{"formula": "tetragonal Mg₃Pd₂In", "sg": "P4/mmm, No. 123", "xc": "DFT-r2SCAN", "mean Bader effective charge QB of Mg [e]": 1.55, "mean Bader effective charge QB of Pd [e]": -1.82, "mean Bader effective charge QB of In [e]": -1.02}
{"formula": "trigonal K₃Li₂ScF₉", "sg": "P-3m1, No. 164", "xc": "DFT-r2SCAN", "V/N [Å^3/atom]": 13.1}
{"formula": "CsFeI4", "sg": "Ccce", "xc": "r²SCAN+U+rVV10", "average Bader volume of Cs [Å3]": 40.8, "average Bader volume of Fe [Å3]": 14.2, "average Bader volume of I [Å3]": 54.8}
{"formula": "monoclinic Cs₃ScF₆", "sg": "P2₁/c, No. 14", "xc": "DFT-r2SCAN", "hole effective mass at 9 degrees from the direction perpendicular to the ab plane [m_0]": 17, "hole effective mass at 9° from the a axis [m_0]": 24, "hole effective mass along b [m_0]": 24}
{"formula": "triclinic C₁₂H₂₁ClO₃Sn₂", "sg": "P-1, No. 2", "xc": "r²SCAN+rVV10", "C 2p orbital occupancy per atom": 3.0, "occupied C 2p band centre relative to the VBM [eV]": -3.84, "O 2p orbital occupancy per atom": 4.8, "occupied O 2p band centre relative to the VBM [eV]": -3.02, "Cl 3p orbital occupancy per atom": 5.5, "occupied Cl 3p band centre relative to the VBM [eV]": -1.34}
{"formula": "A15 W₃Si", "xc": "DFT-r2SCAN", "small-sphere absorption in water over the 400–700 nm range [μm²/μm³]": 8.2, "small-sphere absorption in water over the 700–1350 nm range [μm²/μm³]": 5.6}
{"formula": "tetragonal Sc₄MgPd₅", "sg": "P4/mmm, No. 123", "xc": "DFT-r2SCAN", "minimum magnesium–palladium bond distance d_min [Å]": 2.80, "minimum scandium–palladium bond distance d_min [Å]": 2.81}
{"formula": "cubic Fr₂NaHgF₆", "sg": "Fm-3m, No. 225", "xc": "DFT-r2SCAN", "L* value": 43, "CIELAB red-green coordinate a*": -14, "CIE 1976 b* coordinate": -17, "chroma C*": 22}